Calculations on the Ca-Zn-Ga compound CaZnGa (space group #187) (wavelength: 350, thickness: 10) with PBEsol, from the optical spectrum yield a Drude plasma frequency of 5.52 eV.
With PBEsol, from the optical spectrum, we obtain for tantalum vanadium carbide (TaVC2) (space group #166) (wavelength: 633, thickness: 10) a Drude plasma frequency of 5.40 eV.
With r2SCAN, from the optical spectrum, we obtain for lithium nickel ruthenium silicide (Li2NiRu3Si2) (space group #115) (wavelength: 633, thickness: 10) a Drude plasma frequency of 5.97 eV.
With PBEsol, from the optical spectrum, we obtain for LuPt (space group Pm-3m) (wavelength: 633, thickness: 10) a Drude plasma frequency of 7.48 eV.
With PBEsol, from the optical spectrum, we obtain for the Nb-Re-Al compound Nb2ReAl (space group #225) (wavelength: 633, thickness: 10) a Drude plasma frequency of 4.65 eV.
With r2SCAN+rVV10, from the optical spectrum, we obtain for magnesium titanium nickel hydride (Mg2TiNiH6) (space group #123) a Drude plasma frequency of 3.50 eV.
Calculations on MgTi5N6 (space group C2/m) with r2SCAN, from the optical spectrum yield a Drude plasma frequency of 5.18 eV.
With r2SCAN, from the optical spectrum, we obtain for the Nb-Pt compound Nb13Pt3 (space group #202) (wavelength: 633, thickness: 10) a Drude plasma frequency of 2.55 eV.
Calculations on the Sr-Mg-Cd compound Sr2MgCd2 (space group #71) (wavelength: 350, thickness: 10) with PBEsol, from the optical spectrum yield a Drude plasma frequency of 4.41 eV.
Calculations on scandium nickel carbide (Sc3NiC4) (space group #71) (wavelength: 550, thickness: 10) with r2SCAN, from the optical spectrum yield a Drude plasma frequency of 2.65 eV.
With r2SCAN+rVV10, from the optical spectrum, we obtain for bismuth zinc fluoride (BiZnF6) (space group #83) a Drude plasma frequency of 2.05 eV.
Calculations on Li2Ti2CO2 (space group #166) with r2SCAN+rVV10, from the optical spectrum yield a Drude plasma frequency of 4.13 eV.